First-principles data

We ran PBEsol on a cluster of 2 ruthenium atoms on hydroxylated monoclinic HfO2(-111) with 2.3 terminal OH per nm² and 2.3 bridging OH per nm² (most stable configuration found, no reaction with the surface) (remark: the same calculation in r2SCAN+rVV10 missed its lab check; rests on an intact structure that is metastable against reacting with the surface) and found that its formation energy per atom relative to the bulk metal is 3.89 eV and its energy released per atom on forming the adsorbed cluster from free gas-phase atoms (positive if exothermic) is 3.88 eV.
We ran transition-state theory on rev-vdW-DF2//r²SCAN+rVV10 on the reaction O-Mn(C5H5)* + NH3 → O-Mn(NH2)* + CpH (co-reactant's ligand exchange; following O-H* + MnCp2 → O-Mn(C5H5)* + CpH; the grafted Mn is bonded to one O and one OH of the surface) on low-cristobalite SiO2(101) with 4.9 single silanol groups per square nanometre (1.63 nm² supercell) (remark: r2SCAN+rVV10 missed its lab check on barriers; the products lie above the transition state; the reference surface isn't in its lowest form) and found that its decadic logarithm of the rate per available site in 1/s, from the gas phase over the barrier, at 1 Torr and 200 °C is -1.0, its decadic logarithm of the rate per available site in 1/s, from the gas phase over the barrier, at 1 Torr and 300 °C is -0.5, its decadic logarithm of the rate per available site in 1/s, from the gas phase over the barrier, at 1 Torr and 400 °C is -0.1, its common logarithm of the rate constant in s⁻¹ for the adsorbed reactant to cross the barrier at 100 °C is -2.2, its common logarithm of the rate constant in s⁻¹ for the adsorbed reactant to cross the barrier at 200 °C is 0.8 and its common logarithm of the rate constant in s⁻¹ for the adsorbed reactant to cross the barrier at 300 °C is 2.8.
We ran LAK on r²SCAN geometries on an O atom (bonded to 1 In and 2 Zn; 3.80 Å from the defect) at interstitial H (charge +1; as a hydroxyl; nearest metals Zn at 2.3 Å, Zn at 2.5 Å, Zn at 2.5 Å, In at 2.6 Å and Zn at 2.7 Å) in amorphous ternary oxide containing indium and zinc in a mole ratio of 1 to 2 (remark: such values missed their lab check; a learned potential made the glass) and found that its ¹⁷O quadrupole coupling C_Q (eQV_zz/h) is 4.04 MHz.
We ran PBE0-D3(BJ)/SMD//B3LYP-D4 on the aqueous cleavage of the Si-C bond of SiH-CH2 at a corner of the cage Si4(CH2)6, whose other corners bear H (a cluster model of SiC) by water (associative mechanism, in pure water, 3 extra water molecules treated explicitly) (remark: this method missed its lab check) and found that its activation free energy at 25 °C (largest rise from the reactants or any earlier minimum) is 215.8 kJ/mol and its log10(k_Eyring/s⁻¹) per bond at 25 °C in pure water is -25.0.
We ran r²SCAN on an O atom (bonded to 2 In and 1 Ga; 2.82 Å from the defect) at interstitial H (charge -1; as H on metal; nearest metals Ga at 1.6 Å, Zn at 1.8 Å, Ga at 2.9 Å, Ga at 3.2 Å and In at 3.4 Å) in amorphous indium gallium zinc oxide with an atomic ratio of In:Ga:Zn = 3:2:1 (remark: such values missed their lab check; a learned potential made the glass; usually not the lowest form at this charge) and found that its ¹⁷O quadrupole coupling C_Q (eQV_zz/h) is 5.79 MHz and its asymmetry parameter η of the electric field gradient tensor is 0.06.
We ran a collision-limit estimate on CCSD(T)//PBE0-D3(BJ) on the gas-phase reaction BCl2(O2CH) → BCl2 + O2CH (remark: not checked against measurements; a large T1 diagnostic; the program warned about an electronic state) and found that its log10 of the upper limit to the high-pressure-limit rate constant (s⁻¹) at 200 °C is -41.5, its log10 of the upper limit to the high-pressure-limit rate constant (s⁻¹) at 300 °C is -31.0 and its log10 of the upper limit to the high-pressure-limit rate constant (s⁻¹) at 400 °C is -23.6.
When the surface reaction cyclo[CH(O)CHCHCHCHCH](ads) → C6H6(ads) + O(ads) on Rh(100) is calculated with RPBE//rev-vdW-DF2 (remark: not checked against measurements), the reaction energy at infinite separation of the adsorbed species is -1.20 eV.
When the decomposition of SiH2I2* to SiHI2* + H* over silicon-terminated tetragonal MoSi2(112) with preadsorbed bromine (6.5 atoms/nm²) (supercell area of 1.24 nm²) is calculated with harmonic transition-state theory on optB88-vdW//rev-vdW-DF2 (remark: the same calculation in rev-vdW-DF2 missed its lab check on clean surfaces' barriers; the surface itself rearranges; the layer rearranges into a higher form than its reference, and a lower one may exist; the layer has a lower arrangement that the search missed), the log10 kb (s⁻¹ per site, unit coverages) at 300 °C is 0.7.